DFT results

- Zr3TiBi2P2 (space group P3m1): r2SCAN meta-GGA density 7.850 g/cm³, mean distance to the nearest neighbour 2.663 Å, lattice constant a 3.823 Å, lattice constant c 13.40 Å, mean distance from the Zr site to its 3 nearest neighbours 2.596 Å